Compound; Space group; Case; Functional; Remark; Result
monoclinic Zr₃W₃N₄(100) surface; C2, monoclinic; 11.8 Å thick film; HSE06; -; density of electronic states g(E) within roughly 0.2 eV on either side of the Fermi level 0.303 states/eV per atom
V3WCr; C2/m; (001) surface, 5.8 Å film; PBEsol; -; density of electronic states g(E) within roughly 0.2 eV on either side of the Fermi level 1.286 states/eV per atom
monoclinic Zr₄N₅(001) surface; C2/m, monoclinic; 6.8 Å thick film; r2SCAN+rVV10; -; density of electronic states g(E) within roughly 0.2 eV on either side of the Fermi level 0.244 states/eV per atom
tetragonal CaPt₄Ge₂(001) surface; P4₂/mnm, tetragonal; 9.8 Å thick film; TM; doubtful; density of electronic states g(E) within roughly 0.2 eV on either side of the Fermi level 0.432 states/eV per atom
Cu₅Al; -; slab cut parallel to the (10-10) plane, thickness ≈ 8 Å, indexed as {11-20} in the underlying hexagonal cell, Co substituted for the outermost Cu; HSE06; -; "density of electronic states g(E) within roughly 0.2 eV on either side of the Fermi level 0.256 states/eV per atom; spin polarization P close to the Fermi level 5.64 %; maximum spin magnetic moment on a single atom 1.974 Bohr magnetons"
Ba₂LaO₃; -; slab cut parallel to the (001) plane, thickness t ≈ 12 Å (ordered-cell indices); HSE06; -; density of electronic states g(E) within roughly 0.2 eV on either side of the Fermi level 0.254 states/eV per atom
hexagonal Co₅Ni(10-10) surface; P-62m, hexagonal; 14.8 Å thick film; r2SCAN+rVV10; -; "density of electronic states g(E) within roughly 0.2 eV on either side of the Fermi level 0.786 states/eV per atom; spin polarization P close to the Fermi level -65.68 %; maximum spin magnetic moment on a single atom 2.119 Bohr magnetons"
tetragonal ScNbGe(001) surface; I4/mmm, tetragonal; 22.2 Å thick film; r²SCAN; -; density of electronic states g(E) within roughly 0.2 eV on either side of the Fermi level 0.857 states/eV per atom
tetragonal YbMn₂Ge₂(100) surface; I4/mmm, tetragonal; 5.8 Å thick film; PBEsol+SOC; 4f moments left out; "density of electronic states g(E) within roughly 0.2 eV on either side of the Fermi level 0.603 states/eV per atom; maximum spin magnetic moment on a single atom 2.884 Bohr magnetons; largest absolute orbital contribution to an atom's magnetic moment 0.017 Bohr magnetons"
Ti4InSnC2; P-6m2; (11-20) surface, 7.8 Å film; r2SCAN+SOC; -; density of electronic states g(E) within roughly 0.2 eV on either side of the Fermi level 0.617 states/eV per atom
Ti2VCN2; I4/mmm; -; TM; -; density of electronic states g(E) within roughly 0.2 eV on either side of the Fermi level 0.404 states/eV per atom
orthorhombic ScGe₃(001) surface; Cmcm, orthorhombic; 9.5 Å thick film; TASK; -; density of electronic states g(E) within roughly 0.2 eV on either side of the Fermi level 0.432 states/eV per atom
orthorhombic GeSiCSn(010) surface; Pmm2, orthorhombic; 9.4 Å thick film; PBEsol; -; density of electronic states g(E) within roughly 0.2 eV on either side of the Fermi level 0.325 states/eV per atom
La2Pd6Zn; P-3m1; (0001) surface, 11.7 Å film; HSE06; -; density of electronic states g(E) within roughly 0.2 eV on either side of the Fermi level 0.156 states/eV per atom
monoclinic In₆GaBi₂(110) surface; C2/m, monoclinic; 9.3 Å thick film; HSE06; -; density of electronic states g(E) within roughly 0.2 eV on either side of the Fermi level 0.367 states/eV per atom
tetragonal SrPtGa₃(100) surface; I4mm, tetragonal; 8.7 Å thick film; r2SCAN+SOC; -; density of electronic states g(E) within roughly 0.2 eV on either side of the Fermi level 0.439 states/eV per atom
Mo2Al; P-3m1; -; PBEsol; -; "density of electronic states g(E) within roughly 0.2 eV on either side of the Fermi level 0.507 states/eV per atom; average Fermi velocity 5.892 10⁵ m/s; G_Hill 89.41 GPa; Hill Young's modulus EH 236.0 GPa; C11 371.9 GPa; C12 178.8 GPa"
rhombohedral Ge₂Te₃; R-3m, rhombohedral; -; WC; -; density of electronic states g(E) within roughly 0.2 eV on either side of the Fermi level 0.528 states/eV per atom
CaAu4Cd2; I4/mmm; (100) surface, 3.5 Å film; HSE06; doubtful; density of electronic states g(E) within roughly 0.2 eV on either side of the Fermi level 0.414 states/eV per atom
trigonal PtCu₂Al₂; P3m1, trigonal; -; BLYP; -; density of electronic states g(E) within roughly 0.2 eV on either side of the Fermi level 0.321 states/eV per atom
Ti6VRh5; Cmmm; (010) surface, 19.3 Å film; GAM; -; density of electronic states g(E) within roughly 0.2 eV on either side of the Fermi level 0.880 states/eV per atom
monoclinic HfNbCoSi₂(010) surface; C2/m, monoclinic; 5.7 Å thick film; r²SCAN; -; density of electronic states g(E) within roughly 0.2 eV on either side of the Fermi level 0.776 states/eV per atom
tetragonal NiAu₄Cu₅(110) surface; P4/mmm, tetragonal; 7.9 Å thick film; HSE06; -; density of electronic states g(E) within roughly 0.2 eV on either side of the Fermi level 0.237 states/eV per atom
Ag3CuAl2; -; (110) film, about 9 Å thick (on the ordered crystal's own axes), with Pt for the outermost Ag; BEEF-vdW; doubtful; density of electronic states g(E) within roughly 0.2 eV on either side of the Fermi level 0.278 states/eV per atom
tetragonal MgSc₃In₂(110) surface; P4/mmm, tetragonal; 5.0 Å thick film; LDA; -; density of electronic states g(E) within roughly 0.2 eV on either side of the Fermi level 1.361 states/eV per atom
tetragonal Ag₈In(001) surface; I4/mmm, tetragonal; 6.2 Å thick film; HSEsol; doubtful; density of electronic states g(E) within roughly 0.2 eV on either side of the Fermi level 0.247 states/eV per atom
tetragonal CoCu₈(001) surface; I4/mmm, tetragonal; 3.6 Å thick film; HSE06; doubtful; density of electronic states g(E) within roughly 0.2 eV on either side of the Fermi level 0.311 states/eV per atom
triclinic Pd₈GaTe₂(010) surface; P-1, triclinic; 12.0 Å thick film; r²SCAN; -; density of electronic states g(E) within roughly 0.2 eV on either side of the Fermi level 0.497 states/eV per atom
tetragonal Ta₃WMo₂(110) surface; P4/mmm, tetragonal; 4.5 Å thick film; PBEsol; -; density of electronic states g(E) within roughly 0.2 eV on either side of the Fermi level 1.196 states/eV per atom
monoclinic TiMo₈(100) surface; C2/m, monoclinic; 18.0 Å thick film; HSE06; -; density of electronic states g(E) within roughly 0.2 eV on either side of the Fermi level 0.474 states/eV per atom
TaCoNiSi3; R3m; (11-20) surface, 3.9 Å film; HSE06; -; density of electronic states g(E) within roughly 0.2 eV on either side of the Fermi level 0.337 states/eV per atom
cubic V; Im-3m, cubic; -; HSE12; -; "density of electronic states g(E) within roughly 0.2 eV on either side of the Fermi level 1.191 states/eV per atom; average Fermi velocity 5.712 10⁵ m/s"